compound & space group & system & functional & mean radial displacement of the defect's first coordination shell (positive outward) [Å] & maximum change in position of a host atom [Å] \\
\hline
La6As2P3Se & P-1 & neutral P vacancy (site 1 of 2), 36-atom cell & r²SCAN & 0.071 & 0.077 \\
Ga3Al5N4P4 & Pm & neutral P vacancy (site 1 of 4), 32-atom cell & r²SCAN & -0.145 & 0.345 \\